With DFT (LDA), we obtain for Li4O4Pt (I4/m) (remark: doubtful: it relaxed to a cell whose proportions differ from the given one's by over 8%) a formation energy per atom of -1.73 eV/atom.
With PET-OMAD-S (machine-learned potential), we obtain for Au4Sb4Sr (I4/m) a formation energy per atom of -0.27 eV/atom.
With DFT (LDA), we obtain for Ag8In3 (C2/m) (remark: doubtful: it includes the strain energy of another functional's geometry) a formation energy per atom of -0.04 eV/atom.
Calculations on CdO2Sn (P21/m) with r²SCAN+D3(BJ) (remark: doubtful: it includes the strain energy of another functional's geometry) yield a formation energy per atom of -1.30 eV/atom.
Calculations on Nb4Al (Fmmm) with vdW-DF2 (remark: doubtful: it includes the strain energy of another functional's geometry) yield a formation energy per atom of -0.07 eV/atom.
With DFT-r2SCAN, we obtain for AgGa3Sr (I4mm) a formation energy per atom of -0.41 eV/atom.
Calculations on Nb5Ru (Cmmm) with SevenNet-l3i5 (machine-learned potential) yield a formation energy per atom of -0.07 eV/atom.
With PET-OMAD-S (machine-learned potential), we obtain for In3N2Sb (P31m) a formation energy per atom of 0.23 eV/atom.
Calculations on NiAg6 (R-3m) with DFT-r2SCAN yield a formation energy per atom of 0.16 eV/atom.
Calculations on Te4WZr (Cmm2) with r²SCAN+rVV10 yield a formation energy per atom of -0.42 eV/atom.
Calculations on Ga7N2P5 (I-4m2) with DFT-PBEsol yield a formation energy per atom of -0.30 eV/atom.
Calculations on Ag6AsPS6 (R3) with DFT-PBEsol yield a formation energy per atom of -0.10 eV/atom.
With N12, we obtain for ScPo (P63/mmc) a formation energy per atom of -0.59 eV/atom.
Calculations on BeHg4S5 (P3m1) with DFT-r2SCAN (remark: doubtful) yield a formation energy per atom of -0.30 eV/atom.
Calculations on SrRuTeO6 (P-31c) with MACE-MPA-0+D3(BJ) (machine-learned potential) yield a formation energy per atom of -1.76 eV/atom.
Calculations on Zr3C2 (P4/mbm) with DFT-r2SCAN yield a formation energy per atom of -0.31 eV/atom.
With rMS-RPBEl, we obtain for AlGa2N2P (P3m1) a formation energy per atom of -0.34 eV/atom.
Calculations on C4Hf3Mo (I4/mmm) with r²SCAN+SOC yield a formation energy per atom of -0.83 eV/atom.
With r²SCAN+rVV10, we obtain for Ga3La4O12Sc (P-1) a formation energy per atom of -3.26 eV/atom.
With DFT-r2SCAN, we obtain for Ca2P3Pt7Zr (I-4m2) a formation energy per atom of -1.12 eV/atom.
With DFT (LDA), we obtain for VNi5Cu2 (I4/mmm) (remark: doubtful: it includes the strain energy of another functional's geometry) a formation energy per atom of -0.13 eV/atom.
With vdW-DF-cx, we obtain for HfMoSi (Pnma) (remark: doubtful: it includes the strain energy of another functional's geometry) a formation energy per atom of -0.72 eV/atom.
With DFT-r2SCAN, we obtain for GeSiTaZr (Pmmm) a formation energy per atom of -0.33 eV/atom.
Calculations on BiO3Sr (C2/m) with DFT (LDA) yield a formation energy per atom of -2.13 eV/atom.